Computed values

[one-shot HSE06 on r²SCAN+rVV10 orbitals and geometries] a free-standing (100) film of 6 cation layers cut from antipolar orthorhombic (Pbca) ZrO2, indexed on a 10.1 × 5.3 × 5.1 Å cell, with 1 × (O replaced by 2 F) on each face per 27 Å² cell (remark: this method missed its lab check; the k-mesh can miss a band edge): ionisation energy from the bulk band edge (mean of both faces) = 9.75 eV
[r²SCAN+rVV10] vacuum-separated Hf0.5Zr0.5O2 (100) slab containing 6 cation planes and constructed from the non-centrosymmetric orthorhombic structure (space group Pca2_1), polar axis c, Hf and Zr in alternate planes, with 2 HCl taken up on each face per 26 Å² cell (remark: the same calculation in HSE06 missed its lab check; sensitive to the arrangement of H; the k-mesh can miss a band edge): bulk-referenced ionization potential of the positively polarized surface = 8.69 eV, IP (bulk VBM, P⁻ surface) = 8.93 eV
[one-shot HSE06 on r²SCAN+rVV10 orbitals and geometries] substrate-free HfO2 film 6 cation layers thick, cut parallel to the (100) plane of the antipolar Pbca crystal, indexed on a 10.0 × 5.2 × 5.0 Å cell, bare (remark: not checked against measurements; the k-mesh can miss a band edge): mean ionization potential (IP) of the top and bottom surfaces = 8.19 eV, mean electron affinity of the two faces = 2.69 eV, calculated band-gap energy (counting any surface states) = 5.5 eV